First-principles data

HfTa2C3 in P-3m1 by r2SCAN → volume 11.5 Å³ per atom
Sc2Au3Ga5 in Cmc21 by r2SCAN → density 9.57 g/cm³, energy above competing phases 4 meV/atom, cohesive energy 3.81 eV/atom, states at Fermi level 0.25 per eV per atom
In3 Li8 in R-3m, no. 166 by r2SCAN+rVV10 → theoretical band gap 0.00 eV
chalcopyrite BeSiP2, (110) surface plane by r2SCAN+rVV10 → surface energy 1.36 J/m²
ordered Ta0.5Nb0.5O2 in I41/a, no. 88 by HSE06 (remark: without LO-TO splitting) → highest zone-center phonon frequency 827 cm⁻¹
Ag5Au4Sn in P-1 by r2SCAN (remark: with spin-orbit coupling) → energy above competing phases 33 meV/atom
ordered CuAlTe0.5S1.5 in C2, no. 5 by r2SCAN → lattice thermal conductivity in its best direction at 300 K by the Boltzmann equation in r2SCAN 6.33 W/(m K)
magnesium silicide in Fm-3m, no. 225 by r2SCAN → electronic permittivity by r2SCAN 12.77 [measured: electronic permittivity = 13.3]
Hf2Se in P-3m1 by r2SCAN → density 11.50 g/cm³, energy above competing phases 68 meV/atom, cohesive energy 5.95 eV/atom, states at Fermi level 0.29 per eV per atom
ordered Hf0.5Zr0.5O2 in P21/c, no. 14 by r2SCAN+rVV10 → largest acousto-optic figure of merit for longitudinal sound 1.03 10⁻¹⁵ s³/kg, largest Brillouin figure n⁷p²/ρv 81.0 10⁻⁹ m² s/kg, change of the mean refractive index with pressure 0.11 10⁻³ per GPa, largest stress-optic coefficient 13.32 per TPa
Ni3Si in Pm-3m, spin-orbit: if heavy by r2SCAN → phonon-limited resistivity at 300 K along the best direction in r2SCAN, with any correction for spin-orbit coupling 36.36 μΩ cm, ratio of the highest to the lowest resistivity by direction in r2SCAN, with any correction for spin-orbit coupling 1.00, phonon-limited resistivity at 77 K by Ziman's formula in r2SCAN, with any correction for spin-orbit coupling 5.07 μΩ cm, rise of the phonon-limited resistivity with temperature at 300 K in r2SCAN, with any correction for spin-orbit coupling 0.375 % per K, Drude lifetime of the electrons at 300 K in r2SCAN, with any correction for spin-orbit coupling 34.7 fs, plasma energy in r2SCAN, with any correction for spin-orbit coupling 1.97 eV
Al1 As1 In2 Se3 in P1, no. 1 by r2SCAN+rVV10 → density 5.03 g/cm³, energy above competing phases 36 meV/atom, cohesive energy 3.56 eV/atom